r2SCAN+rVV10 run on P63/mmc Ti(0001) on F-43m GaP(111)B finished: minimum distance across the interface d_min = 2.44 angstrom, dipole-induced potential shift at the interface = -0.74 eV